crystal; method; remark; result
single W adatom on Cu(111) with Ir in a quarter of its top layer; RPBE; "not checked against measurements; the adatom is metastable, as it's lower once it enters or rearranges the surface; it may sink or react before it hops; the added element's arrangement is assumed"; "hopping diffusion barrier in the easiest direction 0.570 eV; barrier for exchange with a surface atom 0.658 eV"
single W atom adsorbed on a pseudomorphic Ag bilayer on Pt(111); r2SCAN+rVV10; "not checked against measurements; the slab's magnetism may be an artefact; the added element's arrangement is assumed"; hopping diffusion barrier in the easiest direction 0.022 eV
single Ag adatom on Ta(110) with both in-plane lattice constants reduced by 3%; PBEsol; not checked against measurements; hopping diffusion barrier in the easiest direction 0.273 eV
single Ti adatom on Au(111) with both in-plane lattice constants reduced by 3%; PBEsol; "not checked against measurements; the adatom is metastable, as it's lower once it enters or rearranges the surface"; "hopping diffusion barrier in the easiest direction 0.023 eV; barrier for exchange with a surface atom 0.489 eV"
a single Pd adatom on Os(0001); RPBE; the same calculation in r2SCAN+rVV10 missed its lab check on barriers; hopping diffusion barrier in the easiest direction 0.173 eV
sodium adatom on iridium (100); r2SCAN+rVV10; this method missed its lab check on barriers; hopping diffusion barrier in the easiest direction 0.137 eV
isolated Pt atom on bare Ge(100) with tilted surface dimers in p(2×2) order; PBEsol; "the same calculation in r2SCAN+rVV10 missed its lab check on barriers; the adatom is metastable, as it's lower once it enters or rearranges the surface; it may sink or react before it hops"; "hopping diffusion barrier in the easiest direction 0.314 eV; hopping diffusion barrier in the second easiest direction 0.658 eV"
zirconium adatom on palladium (111); PBEsol; the same calculation in r2SCAN+rVV10 missed its lab check on barriers; hopping diffusion barrier in the easiest direction 0.139 eV
a single Al adatom on Mo(110) under 3% of biaxial tension; RPBE; not checked against measurements; hopping diffusion barrier in the easiest direction 0.442 eV
germanium adatom on aluminum (111); PBEsol; "the same calculation in r2SCAN+rVV10 missed its lab check on barriers; the saddle is unconfirmed"; hopping diffusion barrier in the easiest direction 0.037 eV
C monomer on bare InP(110); rev-vdW-DF2; "the same calculation in r2SCAN+rVV10 missed its lab check on barriers; the adatom is only metastable, as it can enter the surface; the adatom is metastable, as it's lower once it enters or rearranges the surface; it may sink or react before it hops"; hopping diffusion barrier in the easiest direction 0.853 eV
Ge monomer on bare TaC(100); r2SCAN+rVV10; this method missed its lab check on barriers; hopping diffusion barrier in the easiest direction 0.567 eV